pre-reactive complex for the protonolysis reaction WO2Cl2 + HCOOH → WO2(HCOO)Cl + HCl in the gas phase, singlet / ωB97M-V//ωB97X-D3(BJ) (remark: not checked against measurements) / enthalpy relative to the separated reactants at 298 K: -63.2 kJ/mol
product complex of the gas-phase reaction Ti(N(CH3)2)4 + Si(NH2)4 → Ti(NHSi(NH2)3)(N(CH3)2)3 + HN(CH3)2, singlet; second reactant: a molecular model of an amino group; surface modeled: silicon nitride / ωB97M-V//ωB97X-D3(BJ) (remark: not checked against measurements) / enthalpy relative to the separated reactants at 298 K: -46.7 kJ/mol